{"compound": "CsLiGeF₆", "space_group": "P312, no. 149", "method": "DFT-PBEsol", "a-axis lattice constant [Å]": 5.202, "c-axis lattice parameter [Å]": 6.410, "density [g/cm^3]": 3.610, "average nearest-neighbor distance [Å]": 1.970}
{"compound": "Cu₆AuSn", "space_group": "P6̄m2, no. 187", "method": "DFT (LDA)", "average volume per atom [Å³ per atom]": 12.9}